First-principles data

| Formula | Space group | Functional | Shear modulus μ [GPa] | Young's modulus [GPa] |
|---|---|---|---|---|
| Ti3Cd2B4 | P-3m1 | r2SCAN+rVV10 | 87 | 220 |